Calculated properties

| Formula | Case | Theory | Remark | Segregation energy at the most stable site, relative to an interstitial site in bulk TiSi2 (negative = favourable) [eV] |
|---|---|---|---|---|
| interstitial B at the coincidence interface of C54 TiSi2(001) with N-terminated TiN(111) | one solute atom per 1.38 nm², matched at 7:19 surface cells, rotated by 4.2°, TiN strained by -3.1% and -3.6%, with a the shortest axis and c the longest | r2SCAN | not checked against measurements; an idealized interface, with no sites tried inside the TiN | -0.77 |